[HSE06 on r²SCAN+rVV10 geometries] (Be, Sn)-codoped w-AlN with Be on 12.5% and Sn on 12.5% of cation sites, zero stress, single Al₃₆Be₆Sn₆N₄₈ SQS, homogeneous polarization switching via the nonpolar h-BN-like phase (remark: not checked against measurements): ferroelectric switching barrier = 273.9 meV per formula unit
[PBEsol] hydroxylated monoclinic ZrO2(001), with 7.5 bridging OH per nm², band of the bend of OH bonded to two Zr (the 2nd highest in wavenumber of 4 such; 4 modes per cell), 1.1 nm² cell (remark: not checked against measurements): IR band intensity per simulation cell (electric field along the surface normal) = 130 km/mol
[ωB97M-V//r²SCAN+rVV10] sixfold-coordinated site on GaF₃(01-12), reaction Ga* + 3 F* + 3 Zn(C2H5)2(g) → Ga vacancy + Ga(C2H5)3(g) + 3 ZnF(C2H5)(g) at a top Ga atom (originally bonded to 6 F), 2.01 nm^2 surface supercell (remark: r2SCAN+rVV10 missed its lab check on which materials etch): net reaction energy per atom removed = 3.60 eV
[binary-encounter-Bethe (BEB) theory on G0W0 levels//ωB97X-D3(BJ)] gaseous SiH3OO, name: silylperoxyl radical (remark: this method missed its lab check): maximum total electron-impact ionization cross section = 7.09 Å²
[HSE06 on r²SCAN+rVV10 geometries] α-In₂Se₃-type monolayer Al₂S₂Se (S-Al-S-Al-Se, bottom to top), reversed form, fourfold metal above, in the cell of the polar form with fourfold metal below (remark: not checked against measurements): valence band edge position E_V relative to E_vac above the slab (at 0.24 of the path from Γ to M) = -5.797 eV, E_CBM at M w.r.t. the vacuum above the top surface = -2.521 eV
[r²SCAN on r²SCAN+rVV10 geometries] bare Ru(0001), C atom (bonded to 3 H and N; one of 4 alike) of intact adsorbed Mo(NtBu)2(NMe2)2, coverage 0.63 per nm² (remark: partly dissociated, with a bond stretched by over 18%): C Bader charge (ground state) = 0.35 e, final-state partial charge on C from Bader analysis, including the charge of the core hole = -0.76 e, screening electrons gained by the adsorbate with the core hole (Bader count, which overstates charge transfer) = 0.62, highest minus lowest initial-state C 1s core-level shift (CLS) among like atoms = 0.41 eV
[LAK on r²SCAN geometries] non-crystalline In-Ga oxide of metal composition In:Ga = 1:2, O atom (bonded to 2 In and 1 Ga; to 3 In and 1 Ga without the defect; 2.79 Å from the defect) at an O vacancy (charge +2; the missing O was bonded to 2 In and 1 Ga; nearest metals In at 2.1 Å, Ga at 2.2 Å, In at 2.5 Å, In at 2.9 Å and In at 3.1 Å) (remark: such values missed their lab check; a learned potential made the glass; includes a lasting rearrangement of the glass): NQCC C_Q for ¹⁷O = 3.55 MHz
[RPBE] single Ta adatom on Cu(110) with both in-plane lattice constants reduced by 1.5% (remark: the same calculation in r2SCAN+rVV10 missed its lab check on metal adatoms; the adatom is metastable, as it's lower once it enters or rearranges the surface; the adatom is partly embedded, or the surface buckles under it): adatom binding energy relative to the free atom (negative = bound) = -4.678 eV
[HSE06] wurtzite AlN (space group P63mc), Ca on Al's site next to Y on Al's site, charge +1, spin 1, about Cs symmetry, nucleus: Al with 4 N at 1.86 to 1.90 Å, 1.9 Å from the atom with the most spin, mean of 2 alike: ²⁷Al quadrupolar coupling constant = 6.62 MHz, EFG asymmetry parameter η = 0.49, net spin within the atom's Voronoi cell = -0.004 electrons, site-projected net spin of s character (PAW sphere) = -0.003 electrons, spin-up minus spin-down p occupation in the atom's PAW sphere = -0.006 electrons, d-orbital spin population in the atom's PAW sphere = 0.003 electrons
[LC-ωPBE-D3(BJ)/SMD//B3LYP-D4] cleavage of the Zr–O bond by aqueous OH⁻ in the Zr(OH)₃-OZr(OH)₃ cluster model of ZrO₂, cluster-continuum, 1 added explicit waters, etchant at 1 M, hydrolysis path (remark: this method missed its lab check; the change with temperature is unreliable; the metal has fewer neighbors than in many solids, so may react far more easily than its film; the metal may hold too few waters; with so few waters the barrier may be far off; ωB97M-V's barriers on metals are below measured ones; forms with a further bridge, which can be much lower, were left out): log10 of the Eyring rate constant per bond (s⁻¹) at 80 °C and 1 M etchant = 4.4
[HSE06] Si₃N₄/GaN structure with polar interfaces, N atom (bonded to 1 Si at 1.94 Å and 3 Ga at 1.98 to 2.12 Å; 1.9 Å from the defect's centre; 0.6 Å into the GaN from the interface at the N face (000-1) of GaN) at a Si dangling bond (backed by three N) (charge +1; 0.6 Å into the amorphous Si3N4 from the interface at the N face (000-1) of GaN) in a stack (remark: one small model of the interface): ground-state intrinsic atomic orbital (IAO) charge on the nitrogen atom = -0.89 e
[HSE06] zinc-blende gallium arsenide, Si incorporated on the As sublattice next to Zn incorporated on the Ga sublattice (Si_As–Zn_Ga), S = 1/2 center, net charge -1, symmetry ~C3v: sum of As atomic spin populations = 0.36 electrons, sum of Ga atomic spin populations = 0.12 electrons, sum of Si atomic spin populations = 0.38 electrons, sum of Zn atomic spin populations = 0.14 electrons
[G0W0@ωB97X-D3(BJ)//ωB97X-D3(BJ)] gaseous C2F5CN, name: pentafluoropropionitrile: binding energy of occupied level 7, counted from the highest, with levels of like energy grouped = 17.5 eV, binding energy of occupied level 8, counted from the highest, with levels of like energy grouped = 18.1 eV
[PBEsol ΔSCF on r²SCAN+rVV10 geometries] clean m-HfO₂(-111), surface O atom (bonded to 3 Hf, and to Si of the adsorbate; 0.5 Å below the adsorbate-free surface's top heavy atom) beside intact adsorbed SiH(NMe2)3, areal coverage of 0.76 per square nanometer (remark: its lab check passed, but had no case like this): E_B(O 1s) (adsorbate-free surface E_vac = 0, calibrated to one experimental line) = 536.12 eV, O 1s binding energy shift relative to the substrate peak = 0.47 eV
[HSE06] MgO (space group Fm-3m), Zr on Mg's site, charge 0, spin 1, about D4h symmetry, nucleus: O with 6 Mg at 2.09 to 2.11 Å, 4.71 Å from the atom with the most spin, mean of 8 alike: smallest-magnitude principal value of the ¹⁷O hyperfine tensor = -0.47 MHz, ¹⁷O A-tensor eigenvalue of intermediate magnitude = -0.49 MHz, principal component of A(¹⁷O) with the largest absolute value = -0.88 MHz, core-polarization contribution to the ¹⁷O isotropic hyperfine coupling constant = 0.03 MHz
[r²SCAN with a full core hole] amorphous InGaZnO₄ generated with a cooling rate of 3 K/ps, O atom (neighbours Ga at 1.81 Å (which has 4 O), In at 2.05 Å (5 O), In at 2.13 Å (6 O)), pristine structure from quench run 7, 1 eV line broadening, absolute energy scale set by the measured peak of ZnO (remark: not checked against measurements; a learned potential made the glass): maximum cross section σ_max of the sole O K-edge absorption peak = 1.25 Mb
[HSE06] O vacancy near the interfaces of HfO₂ over SiO₂ on Si(001), 0.1 Å into amorphous HfO₂ from interface 3 (the second SiO₂/HfO₂ interface), site bonded to 2 Hf + 1 Si (remark: one site in one model): net spin polarization N↑ − N↓ in charge state +2 = 0.00 μB, closest Hf–Hf distance across the vacancy at charge +2 = 3.37 Å
[r2SCAN] wurtzite gallium nitride (space group P6₃mc), Ge incorporated on the Ga sublattice next to Li incorporated on the Ga sublattice (Ge_Ga–Li_Ga), overall spin moment 2 μB when the defect charge is +1, 1 μB when it is 0 (remark: one charge would lose its carrier to a band; such energies were too low in their lab check): vertical emission energy for radiative capture of an electron by the defect in charge state +1 = 2.15 eV, Franck-Condon photoionization energy for hole release from charge +1 = 0.21 eV
[PBEsol on rescaled r²SCAN geometries] cadmium telluride (CdTe) (space group F-43m), brittle cleavage parallel to the (100) crystallographic plane, cleaved between atomic layers 1.64 Å apart, one surface Te-terminated and the other Cd-terminated (remark: not checked against measurements; may be of another magnetic state; may depend on the slab's thickness): unrelaxed work of separation (both surfaces combined) = 2.29 J/m2
[r2SCAN] HZO (HfZrO₄) (space group Pc), N incorporated on the O sublattice next to Y incorporated on the Hf sublattice (N_O–Y_Hf), polar orthorhombic phase, Hf and Zr in alternate (001) planes, charge +2, at a 3-fold site of O, C1 symmetry, local vibrational mode: the only one (remark: its lab check passed, but had no case like this): vibrational frequency in the harmonic approximation = 939 1/cm, ν̃_harm (¹⁴N → ¹⁵N at the defect's N) = 919 1/cm
[r²SCAN+rVV10] SiH3(NMe2) adsorbed on bare tetragonal W2N(001), of the β-Mo2N type, coverage 0.68 per nm², reacted: split into SiC2H6N (on W) and 3 × H (on W), 3 Si-H bonds opened (remark: this method missed its lab check; the surface is metastable, as it has a lower form; other products may be lower): reactive adsorption energy relative to the gas-phase molecule (negative = exothermic) = -4.39 eV
[r2SCAN] rhodium metal (Rh) (space group Fm-3m), pair formed by an off-center F_Rh substitutional defect and an interstitial C atom, 108-site supercell, C–F distance 3.75 Å, no shared host neighbors, C coordinated by 6 Rh and F by 3 Rh: change in relaxation volume upon pair formation = -0.3 Å³, largest displacement among the host lattice atoms = 0.12 Å, Bader charge on C = -0.57 e, shortest carbon-rhodium distance = 1.98 Å, Bader charge on F = -0.69 e, shortest fluorine-rhodium distance = 2.33 Å
[PBEsol on HSE06 geometries] bixbyite indium(III) oxide, Al incorporated on the In sublattice next to Mg incorporated on the In sublattice (Al_In–Mg_In), charge 0, spin 1/2, on the In site with 6 O at a mean 2.18 Å and the In site with 6 O at a mean 2.19 Å, about C1 symmetry, nucleus: In with 6 O at 2.12 to 2.26 Å, 2.26 Å from the atom with the most spin (remark: a lower, rearranged state exists; the isotropic part lacks core polarization): ¹¹⁵In isotropic hyperfine constant = -94.3 MHz, ¹¹⁵In dipolar hyperfine coupling T (A∥ = A_iso + 2T) = -1.98 MHz
[rev-vdW-DF2] solid C4H10BCl3O (SMILES CC[O+](CC)[B-](Cl)(Cl)Cl), molecular crystal, space group Pbcn, 8 formula units per primitive cell (remark: this method missed its lab check on differences between like compounds): zero-point energy change on sublimation = -2.6 kJ mol⁻¹
[r2SCAN] 2H-tungsten diselenide, Nb incorporated on the W sublattice next to O incorporated on the Se sublattice (Nb_W–O_Se), 2H polytype, at the measured lattice, charge -1, Cs symmetry, local vibrational mode: the 3rd highest of 5: vibrational frequency in the harmonic approximation = 474 1/cm, ω_harm (¹⁶O→¹⁸O at defect O) = 449 1/cm
[r2SCAN] iridium (Ir) (space group Fm-3m), defect pair of ruthenium and off-center oxygen, each replacing one iridium atom,, 108-atom host supercell (remark: not checked against measurements; may include binding to the vacancy beside O; only an order of magnitude, with no vibrational entropy): log10 of the equilibrium association constant K = [XY]/([X][Y]) in dilute solution at 100 °C (pair and free-solute concentrations per host atom) = 3.7, log10 of the equilibrium association constant K = [XY]/([X][Y]) in dilute solution at 400 °C (pair and free-solute concentrations per host atom) = 2.3
[PBEsol] t-phase Hf₀.₅Zr₀.₅O₂ (space group P42/nmc), 0% biaxial strain relative to the polar phase's (101) plane, lowest-energy orientation for this phase, one Hf₁₆Zr₁₆O₆₄ SQS cell (remark: the same calculation in r2SCAN+rVV10 missed its lab check): relative energy (polar Pca2_1 film = 0) = 51.8 meV per formula unit
[DD-PBE0 on HSE06 geometries] α-Al2O3 (space group R-3c), Mo on Al's site, charge +1, spin 1, about C1 symmetry, nucleus: Al with 6 O at 1.82 to 2.01 Å, 2.87 Å from the atom with the most spin: ²⁷Al quadrupolar coupling constant = -2.73 MHz, net spin within the atom's Voronoi cell = 0.002 electrons
[PBEsol ΔSCF on r²SCAN+rVV10 geometries] clean RuAl(110), F atom (bonded to Al of the surface; one of 2 alike) of reacted ClF3 (split into Cl (on Al and Ru), F (on Al and Ru) and 2 × F (on Al)), areal coverage of 1.00 per square nanometer (remark: not checked against measurements; other products may be lower): ΔE_B(F 1s) + Φ(adsorbate-free surface), relative to the average over 3 F bonded to Cl in gaseous ClF₃ = -4.22 eV
[r²SCAN with a full core hole] non-crystalline In-Zn oxide of metal composition In:Zn = 1:2, O atom (neighbours Zn at 2.02 Å (which has 4 O), Zn at 2.06 Å (4 O), Zn at 2.08 Å (4 O), In at 2.13 Å (5 O); 2.32 Å from the defect) at an O vacancy (charge +2; the missing O was bonded to 3 In and 2 Zn; nearest metals Zn at 2.2 Å, In at 2.4 Å, In at 2.4 Å, Zn at 2.4 Å and In at 2.6 Å), 1 eV broadening, energies calibrated against the measured ZnO peak (remark: not checked against measurements; a learned potential made the glass): cross section at the 1st of 2 maxima in the O K-edge NEXAFS spectrum = 1.28 Mb, O K-edge absorption cross section at the 2nd of 2 peaks = 0.56 Mb
[r2SCAN] Si2N2O (space group Cmc21), sinoite structure, axes c < b < a, in tension along [010], other stresses relaxed: min. phonon freq. (27.5% tensile strain, small-supercell q-points, excl. Γ acoustic modes, imaginary if < 0) = 5.43 THz
[r2SCAN] non-crystalline In-Zn oxide of metal composition In:Zn = 2:1, In atom (bonded to 5 O; 3.64 Å from the defect) at interstitial H (charge +1; as a hydroxyl; nearest metals Zn at 2.3 Å, In at 2.6 Å, In at 2.7 Å, In at 2.8 Å and In at 3.0 Å) (remark: such values missed their lab check, which had only other elements; a learned potential made the glass): C_Q(¹¹⁵In) = 179 MHz, EFG asymmetry parameter η = 0.49